| crystal | theory | remark | electron injection barrier [eV] | hole injection barrier [eV] |
|---|---|---|---|---|
| Fd-3m LaRu2(111) on Fm-3m NaCl(100), fit 2 | r2SCAN+rVV10 with HSE06 band edges | this method failed a lab check: a barrier's change between two metals on one substrate | 1.25 | 5.44 |